Simulation summary

formula; space group; method; remark; B0 [GPa]
CsRbLi₄BiSb; Pmm2, orthorhombic; SevenNet-l3i5+D3(BJ) (machine-learned potential); doubtful: it relaxed to a cell whose proportions differ from the given one's by over 8%; 18
BaSr₂SnO; P4/mmm, tetragonal; LDA; -; 51
Sr₂In₂O₅; I4̄2m, tetragonal; MACE-MPA-0 (machine-learned potential); -; 95
Zr₂As₂O; C2/m, monoclinic; PBEsol; -; 83
Pb₃Cd₂S₂Se₃; R3m, rhombohedral; PET-OMat-S (machine-learned potential); -; 55
Sr₂In₂Si₂PN₅; P1, triclinic; PBEsol; -; 111
Ta₂FeCoPt₄; Cmmm, orthorhombic; PET-OMat-S (machine-learned potential); -; 216
Rb₂Pt; Fm3̄m, cubic; PBEsol; -; 15
Ti₄Ru; I4/m, tetragonal; PBEsol; -; 146
TiCrSi₄C₆; Pmm2, orthorhombic; MACE-MPA-0 (machine-learned potential); -; 187
Ni2CuIn; I4/mmm; PET-OMat-S (machine-learned potential); -; 143
RbCs₂OCl; P4/mbm, tetragonal; PBEsol; -; 18
ordered MgSi₀.₅Ge₀.₅As₂; I4̄, tetragonal; PBEsol; -; 60
Ta₄Ni₃; P6/mmm, hexagonal; PET-OMat-S (machine-learned potential); -; 199
Ca₅As₈; C2/m, monoclinic; PBEsol; -; 48
ordered Ba₀.₅Ca₁.₅Zn; P4mm, tetragonal; PET-OMat-S (machine-learned potential); -; 20